Calculated properties

Formula, System, Method, Remark, "Intrinsic activation energy of the surface step, from the adsorbed reactant [eV]", "Transition-state level on the energy profile, with the gas-phase reactant as zero [eV]", "TS energy shift, covered minus clean surface, gas-referenced [eV]"
decomposition of Al(CH₃)₂Cl* to Al(CH₃)₂* + Cl* over Al/Ni-terminated NiAl(110) in the presence of coadsorbed CH₂CHCH₂ (3.2 nm⁻²), simulation cell of 0.94 nm² in the surface plane, optB88-vdW//rev-vdW-DF2, the same calculation in rev-vdW-DF2 missed its lab check on clean surfaces' barriers; the saddle has no imaginary mode on a rigid slab, 0.53, -0.62, 0.33